Calculated properties

## scheelite-type SrMoO$_4$, gap: G0W0
the Bethe-Salpeter equation (on r2SCAN's bands, from G0W0's gap) results
theoretical first bright exciton energy (based on the G0W0 gap): 4.71 eV

## scheelite-type CaMoO$_4$, gap: G0W0
the Bethe-Salpeter equation (on r2SCAN's bands, from G0W0's gap) results
theoretical first bright exciton energy (based on the G0W0 gap): 4.54 eV